DFT results

Task: estimate the r2SCAN result for intermetallic GdIn in #123.
Answer: permittivity at 633 nm (ε1) 3.0 and permittivity at 633 nm (ε2) 19

Q: What does r2SCAN give for Mg2Pt8Sb in P4/mmm?
A: The permittivity at 633 nm (ε1) is -14 and the permittivity at 633 nm (ε2) is 31.

Task: estimate the r2SCAN result for intermetallic PtAuAl₄ in #123.
Answer: permittivity at 633 nm (ε1) -13 and permittivity at 633 nm (ε2) 3.3

Task: estimate the r2SCAN result for intermetallic MgNi₄Rh in #216.
Answer: permittivity at 633 nm (ε1) -4.6 and permittivity at 633 nm (ε2) 22

Task: estimate the r2SCAN result for intermetallic Sr₂PdCu₄Ga₃ in #115.
Answer: permittivity at 633 nm (ε1) -9.0 and permittivity at 633 nm (ε2) 12

Task: estimate the r2SCAN result for intermetallic La₈RhGa₂ in #12.
Answer: permittivity at 633 nm (ε1) -6.6 and permittivity at 633 nm (ε2) 26

Q: What does r2SCAN give for TaPtCu in Imm2?
A: The permittivity at 633 nm (ε1) is 2.2 and the permittivity at 633 nm (ε2) is 18.

Task: estimate the r2SCAN result for BaPd2SnS4 in I-42m.
Answer: permittivity at 633 nm (ε1) 3.3 and permittivity at 633 nm (ε2) 6.7